a-Al-Hf-Mg-O (cation ratio Al:Hf:Mg = 67:17:16) was studied in r2SCAN+rVV10 (remark: a learned potential made the glass), where its dens. equals 4.596 g/cm^3, its Young's modulus equals 153.798 GPa, its average coordination number of the cations equals 4.907, its average distance between bonded atoms equals 1.906 Å and its formation energy per atom equals -3.289 eV/atom.